First-principles data

Formula; Space group; measured; Method; Superconducting Tc within the isotropic approximation to Eliashberg theory [K]
Li-Tc-Pt compound LiTc₃Pt₂; #187; -; isotropic Eliashberg theory in PBEsol; 6.8
Sr-Cd compound SrCd₂; #194; -; isotropic Eliashberg theory in PBEsol; 0.2
Ra2Pt2Ag; Immm; -; isotropic Eliashberg theory in PBEsol; 0.0
NaCl-type BiLa; -; -; isotropic Eliashberg theory in PBEsol; 0.0
Pt-Cd-Bi compound Pt₂CdBi; #187; -; isotropic Eliashberg theory in PBEsol; 0.0
Pd-Ag-Au compound Pd₂AgAu; #139; -; isotropic Eliashberg theory in PBEsol; 0.0
Nb5W; Cmmm; -; isotropic Eliashberg theory in PBEsol; 7.8
Ti₂SiC MAX phase; -; -; isotropic Eliashberg theory in PBEsol; 0.0
strontium palladium phosphide SrPdP; #194; -; isotropic Eliashberg theory in PBEsol; 1.0
TiCuH; P4/mmm; -; isotropic Eliashberg theory in PBEsol; 0.2
LiPtH2; P4/mmm; -; isotropic Eliashberg theory in PBEsol; 4.6
cubic Laves phase Be₂Cu; -; -; isotropic Eliashberg theory in PBEsol; 0.0
Ra-Mg compound RaMg; #221; -; isotropic Eliashberg theory in PBEsol; 0.0
Ta₄SiP; #124; -; isotropic Eliashberg theory in PBEsol; 3.3
Li-Mg-In compound Li₂MgIn; #225; -; isotropic Eliashberg theory in PBEsol; 0.2
strontium gallium nitride SrGaN; #129; -; isotropic Eliashberg theory in PBEsol; 0.0
LaTh2; R-3m; -; isotropic Eliashberg theory in PBEsol; 2.9
NaCl-type HfC; -; -; isotropic Eliashberg theory in PBEsol; 0.0
Th-Au-Pb compound ThAu₂Pb; #225; -; isotropic Eliashberg theory in PBEsol; 0.1
LuScRu2; Fm-3m; -; isotropic Eliashberg theory in PBEsol; 0.3
strontium rhodium boride SrRh₃B₂; #191; -; isotropic Eliashberg theory in r2SCAN; 0.0
Sc3Zr2S4; P-3m1; -; isotropic Eliashberg theory in PBEsol; 3.0
Sr-Au compound SrAu₂; #74; -; isotropic Eliashberg theory in PBEsol; 0.0
antifluorite Be2B; Fm-3m; -; isotropic Eliashberg theory in PBEsol; 6.3
Sc-Tc-Ru compound Sc₂Tc₃Ru; #166; -; isotropic Eliashberg theory in PBEsol; 8.8
Ca-La-In compound CaLa₅In₂; #139; -; isotropic Eliashberg theory in PBEsol; 6.0
rock-salt LaSe; Fm-3m; superconducting temperature 1.02 K (NaCl type); isotropic Eliashberg theory in PBEsol; 0.0
Nb3Be2B2; Immm; -; isotropic Eliashberg theory in PBEsol; 0.0
lithium silver silicide Li₂AgSi; #216; -; isotropic Eliashberg theory in PBEsol; 0.0
thorium rhodium phosphide ThRhP; #109; -; isotropic Eliashberg theory in PBEsol; 4.6
silver copper selenide AgCuSe₂; #115; -; isotropic Eliashberg theory in PBEsol; 1.2
barium copper phosphide BaCuP; #194; -; isotropic Eliashberg theory in PBEsol; 0.0